{"compound": "Cl-terminated Ge(100)-(2×1) (one Cl per dimer atom)", "system": "etch step (*Ge)2(*GeCl)GeCl + H2O(g) → (*Ge)2GeCl(OH) + *GeHCl (H2O breaking the Ge-Ge dimer bond), 1.28 nm² supercell", "method": "r2SCAN+rVV10", "interatomic distance between the newly bonded Ge and O atoms in the product [angstrom]": 1.79, "interatomic distance between the newly bonded Ge and H atoms in the product [angstrom]": 1.52}